We ran sX-LDA on the (100) surface of CsCdInP2 [C2/m] (20.5 Å film) and found that its computed Eg is 0.9 eV.

We ran HLE17 on F₃Na [R3̄m] and found that its conduction-band effective mass is 2.64 mₑ.

We ran SevenNet-l3i5 (machine-learned potential) on Sc8Al3InSe4 [R-3m] and found that its average volume per atom is 22 Å³ per atom.

When a (112̄0)-oriented surface of F₆GaNiTl [P312] (10.4 Å thick film) is calculated with GGA-PBEsol, the surface formation energy is 0.4 J/m^2.

We ran GGA-PBEsol on a (001)-oriented surface of GeRuSi [P4/nmm] (5.4 Å thick film) and found that its surface formation energy is 1.3 J/m^2.

We ran GGA-PBEsol on a Si substitutional on N in copper(I) nitrate [R3̄c] (1/8 substitution) and found that its ΔE_sub is -5.6 eV.

When an Al substitutional on Ni (next to 9 Ni and 3 Pd) in Ni₄PdPt₂ [R3m] (25% Al doping) is calculated with r²SCAN, the unit-cell edge length a is 2.718 Å, the c-axis length is 43.70 Å, the average nearest-neighbor distance at the 12-coordinate dopant site is 2.619 Å and the volumetric strain based on volume per atom is 2.442 %.

When a neutral As vacancy (site 2 of 3) in Al6PAs3Sb2 [Pm] (24-atom cell, from the pure elements) is calculated with WC (remark: doubtful: it includes the strain energy of another functional's geometry), the E_f is 3.3 eV.

When a (100)-oriented surface of HfOTi₂ [Cmmm] (6.9 Å thick film) is calculated with HSEsol+SOC, the vacuum work function is 4.1 eV.

We ran r²SCAN on KS₂Tb [R3̄m] and found that its maximum site-projected spin moment is 5.944 μB.

When Ba2H3Br [P-3m1] is calculated with LDA (VWN), the computed largest gap near EF is 1.929 eV and the computed energy gap between occupied and unoccupied states is 1.929 eV.

We ran r²SCAN on a (110)-oriented surface of Al₄Co₂Cu [I4/mmm] (9.8 Å thick film) and found that its surface formation energy is 1.5 J/m^2.